Computed values

cubic Tl₂SBr₆ (Fm3̄m) | derived from G0W0@r²SCAN (with r²SCAN's spin-orbit coupling added) | calculated mismatch between 1.7 eV and the gap by G0W0 with spin-orbit coupling 0.58 eV